| formula | space group | theory | colour CIELAB (L*) | colour CIELAB (a*) | colour CIELAB (b*) | colour CIELAB (C*) |
|---|---|---|---|---|---|---|
| RhPd2Pt | P63/mmc, no. 194 | DFT-r2SCAN | 89 | 1 | 3 | 3 |